Simulation summary

When NaAlTe2 [I4/mcm] is calculated with PBE+D4, the volume is 27.8 Å³ per atom.

We ran PET-OMat-S (machine-learned potential) on SmLa [P4/mmm] and found that its volume is 35.4 Å³ per atom.